Simulation summary

PBEsol run on ZrO2:Ba (Pca2₁, 3.12% cation-site substitution, 1.56% of O sites vacant for charge balance), -2% biaxial strain relative to the polar phase's (111) plane, lowest-energy orientation for this phase, one Zr31BaO63 SQS cell (remark: not checked against measurements) finished: total energy difference with respect to the Pca2_1 ferroelectric film = 0.0 meV per formula unit